Simulation summary

Task: estimate the DFT-PBE result for the (11-20) surface of SnSiGe2 (R3m) (6.3 Å film, hydrogen-capped).
Answer: distance between the slab's top and bottom atomic planes, not counting H 4.323 angstrom and shortest distance between non-H atoms 2.417 angstrom

Task: estimate the DFT-PBE result for the (110) surface of B2 CoAl (Pm-3m) (18.1 Å film).
Answer: workfunction 4.86 eV

Q: What does HSE06@PBE give for the (100) facet of magnesium metasilicate (C2/m, monoclinic) (5.2 Å thick film)?
A: The ionization potential (IP) is 7.74 eV.

Task: estimate the DFT-PBEsol result for NaBiSn2O6 (R3).
Answer: theoretical widest gap in the density of states around EF 2.011 eV and theoretical highest occupied to lowest unoccupied eigenvalue gap 2.011 eV

Q: What does DFT-PBEsol give for the (112̄0) facet of HgZn₄Se₃Te₂ (R3m, rhombohedral) (8.3 Å thick film)?
A: The electron affinity is 3.93 eV.

Q: What does DFT-PBEsol give for the (0001) facet of Pt₂Sn₃ (P6₃/mmc, hexagonal) (6.5 Å thick film)?
A: The average nearest-neighbor distance is 2.696 angstrom, the distance between the top and bottom atomic planes of the slab is 4.422 angstrom and the minimum interatomic distance is 2.656 angstrom.

Q: What does DFT-PBEsol give for the (001) surface of rock-salt ScN (Fm-3m) (8.9 Å film)?
A: The workfunction is 3.55 eV.

Q: What does DFT-PBEsol give for a neutral vacancy on the Nd sublattice in rock-salt neodymium monosulfide (32-atom supercell)?
A: The average DOS within approximately ±0.4 eV of the Fermi level is 2.990 states/eV per atom, the spin polarization around the Fermi energy is 91.12 %, the net spin magnetisation per cell is 53.56 μ_B and the highest spin magnetic moment among all atomic sites is 3.299 μ_B.